Computed values

InGaN2 (space group P-4m2) by PET-MAD-S 1.6 (machine-learned potential) => atomic volume 13 Å3/atom
Bi2AlFeO6 (space group R3), +3% uniaxial strain along [0001], other dimensions held by GGA-PBEsol (remark: not the ground state) => magnetic moment 0.5 Bohr magnetons per atom
tetragonal Hf4N3 (space group I4/mmm) by GGA-PBE => electronic DOS in a window of about ±0.2 eV centered on the Fermi energy 0.429 states/eV per atom
hexagonal PtAg (space group P-6m2) by WC => electronic DOS in a window of about ±0.2 eV centered on the Fermi energy 0.399 states/eV per atom, mean carrier speed at the Fermi energy 8.571 10⁵ m/s
hexagonal HfRe2 (space group P63/mmc), (0001) biaxial strain, ε = -0.75% by r²SCAN (remark: without LO-TO splitting) => highest phonon wavenumber at q = 0 (without LO–TO splitting) 256 1/cm
hexagonal Rb6AuCuO2 (space group P-6m2) by GLLB-SC => theoretical direct gap E_g,dir 3.530 eV
trigonal Ta2VMoC2 (space group P3m1) by PET-OMAD-S (machine-learned potential) (remark: without LO-TO splitting) => highest phonon wavenumber at q = 0 (without LO–TO splitting) 686 1/cm
ε-FeSi by r²SCAN => atomic volume 11 Å3/atom
PtNiSi2 (space group Pmc21), +2% biaxial strain in the (010) plane, other dimensions held by DFT-LDA => mean distance to the closest neighbouring atom 2.326 angstrom, shortest Si–X distance (X in the first shell) 2.306 angstrom, longest Si–neighbour distance in the first coordination sphere 2.805 angstrom
double perovskite Ba2LaIrO6 (space group R-3), (0001) biaxial strain, ε = -2.4% by GGA-PBE => ε_⊥ (normal to the (0001) plane) 3.969 %
rhombohedral SiC4 (space group R3m), (0001) biaxial strain, ε = +1% by GFN1-xTB (tight binding) => atomic volume 8 Å3/atom
InGa5Al2As8 (space group Cm) by PET-OMat-S+D3(BJ) (machine-learned potential) => Debye temperature from elastic wave velocities 314.5 K
LiBiSCl2 (space group Cmcm) by SevenNet-l3i5+D3(BJ) (machine-learned potential) => atomic volume 21 Å3/atom
tetragonal SrBaNb2O6 (space group P4/mmm) by MACE-MPA-0 (machine-learned potential) => bulk modulus K 163 GPa
RhCo3Si4 (space group R3), +1.6% biaxial strain in the (0001) plane by GGA-PBE => strain energy E_s 6.461 meV atom⁻¹, average in-plane stress (σ_xx + σ_yy)/2 (tensile > 0) 5.673 GPa
tetragonal NaNbO3 (space group P4/mbm), (100) biaxial strain, ε = +0.5% by GGA-PBEsol (remark: doubtful) => harmonic average of the effective mass of holes over crystal directions 1.643 m_e